* TlAuPd$_{2}$ in Pm$\bar{3}$m, no. 221: SCAN (remark: doubtful: it includes the strain energy of another functional's geometry) energy of formation -0.13 eV/atom
* Ga$_{3}$AgCa in I4mm, no. 107: r²SCAN energy of formation -0.38 eV/atom
* Ti$_{3}$S$_{3}$Se$_{2}$Te in P3m1, no. 156: rev-vdW-DF2 energy of formation -1.24 eV/atom
* Zr3S4Te2 in C2/m: SevenNet-l3i5 (machine-learned potential) (remark: doubtful: it includes the strain energy of another functional's geometry) energy of formation -1.30 eV/atom
* Ti4CoNi3Ge4 in I-42m: r²SCAN energy of formation -0.63 eV/atom
* AgV$_{7}$ in Im$\bar{3}$m, no. 229: HSE energy of formation 0.21 eV/atom
* AlZn$_{5}$Ag$_{2}$ in Pbam, no. 55: r²SCAN energy of formation 0.03 eV/atom
* Ni$_{5}$Lu in P6/mmm, no. 191: r²SCAN (remark: doubtful: it includes the strain energy of another functional's geometry) energy of formation -0.31 eV/atom
* NiCo$_{3}$Zr$_{2}$Si$_{4}$ in C222, no. 21: GGA-PBEsol energy of formation -0.88 eV/atom
* Ba4ZnO5 in I4: LDA (remark: doubtful: it includes the strain energy of another functional's geometry) energy of formation -2.52 eV/atom
* ζ-V$_{4}$C$_{3}$: GGA-PBEsol energy of formation -0.57 eV/atom
* BaPbSc4O8 in Pm: LAK (remark: doubtful: it includes the strain energy of another functional's geometry) energy of formation -3.23 eV/atom
* SnPdS$_{4}$ in P2/m, no. 10: PET-OMAD-S (machine-learned potential) (remark: doubtful: it includes the strain energy of another functional's geometry) energy of formation -0.34 eV/atom
* In4N2PAs in Cm: WC (remark: doubtful: it includes the strain energy of another functional's geometry) energy of formation 0.03 eV/atom
* Ag$_{3}$Pt$_{6}$Rh in P3m1, no. 156: GGA-PBEsol energy of formation 0.03 eV/atom
* RuUSb$_{2}$ in P4/nmm, no. 129: GGA-PBEsol energy of formation -0.28 eV/atom
* ZnSr$_{2}$H$_{6}$ in I4/mmm, no. 139: r²SCAN energy of formation -0.46 eV/atom
* ZnVPO6 in Cm: RPA@r²SCAN energy of formation -2.08 eV/atom
* CuCoAgTi in Pmmm, no. 47: LDA (remark: doubtful: it includes the strain energy of another functional's geometry) energy of formation 0.01 eV/atom
* HgZn$_{5}$SiO$_{8}$ in Immm, no. 71: GGA-PBEsol energy of formation -1.45 eV/atom
* Sn$_{3}$ZrS$_{7}$Te in P3m1, no. 156: r²SCAN+rVV10 energy of formation -0.81 eV/atom
* ordered Ge$_{1.75}$Si$_{0.25}$C in P3m1, no. 156: SCAN+rVV10 energy of formation 0.59 eV/atom
* CdNi$_{2}$Sc$_{3}$ in P4/mmm, no. 123: LDA energy of formation -0.47 eV/atom
* Se$_{2}$I in C2/m, no. 12: PET-OMat-S+D3(BJ) (machine-learned potential) energy of formation -0.12 eV/atom
* ZnCdSn$_{2}$Se$_{4}$ in I$\bar{4}$2m, no. 121: GGA-PBEsol energy of formation -0.30 eV/atom
* Ni$_{3}$Pd$_{3}$Fe$_{2}$ in Pm, no. 6: PET-OMat-S (machine-learned potential) energy of formation 0.00 eV/atom
* La2HfSn2 in Immm: SevenNet-l3i5 (machine-learned potential) energy of formation -0.55 eV/atom
* Zn8SeS3Te4 in C2: HSE (remark: doubtful: it includes the strain energy of another functional's geometry) energy of formation -0.73 eV/atom
* Cd2HgZnTe4 in Pm: r²SCAN energy of formation -0.45 eV/atom
* Bi$_{4}$Zn$_{2}$CaBa in Imma, no. 74: GGA-PBEsol energy of formation -0.44 eV/atom
* ZnSn$_{2}$Sb$_{2}$ in P3m1, no. 156: SCAN+rVV10 energy of formation 0.11 eV/atom
* W$_{4}$TaZrV$_{2}$Si$_{4}$ in Amm2, no. 38: r²SCAN+SOC energy of formation -0.35 eV/atom